DFT results

tetragonal Cu4 Li2 Te8 Ti1 W1 (I-4m2), carriers: holes, per-atom: 0.1 by r²SCAN → logarithmic mean energy of the phonons that couple with 0.1 holes per atom in r2SCAN 5.4 meV
Cu6TiWTe8 (F-43m), carriers: holes, per-atom: 0.1 by r²SCAN → logarithmic mean energy of the phonons that couple with 0.1 holes per atom in r2SCAN 11.1 meV